[r2SCAN on r2SCAN+rVV10 geometries] a vacancy of O at the head-to-tail 90° domain wall on (011) in polar orthorhombic (Pca21) HfO2, a twin that exchanges b and c, by the operation (a,c,b), charge 0, defect at (0.25, 0.75, 0.75) of the non-polar parent's cell, 3-fold O site, one defect per 74 Å² of wall (remark: not checked against measurements; the wall slides freely from some places): binding energy to the wall (positive if they attract) = 0.260 eV
[r2SCAN on r2SCAN+rVV10 geometries] Zr in place of Hf at the 180° domain wall on (010) in polar orthorhombic (Pca21) Hf0.5Zr0.5O2, with the tetragonal pattern kept and the polar layers in register, cations ordered in planes that alternate along c, at -2% biaxial strain across the polar axis, charge 0, defect at (0, 0, 0) of the non-polar parent's cell, one defect per 53 Å² of wall (remark: not checked against measurements): binding energy to the wall (positive if they attract) = 0.072 eV, size of its energy difference between the two domains = 0.001 eV
[HSE06 on r2SCAN+rVV10 geometries] paired Sc_Al substituents at the 180° DW on (21-30) in wz-AlN, an IDB* broken by a kink at every 2.5 cells, which steps forward by shifting these kinks along, carrying one defect of charge 0 on every 123 Å² of wall, placed at (0.333, 0.667, 0) and (-0.667, -0.333, 0) in the cell of the non-polar parent (remark: not checked against measurements): binding energy to the wall (positive if they attract) = 0.059 eV, size of its energy difference between the two domains = 0.000 eV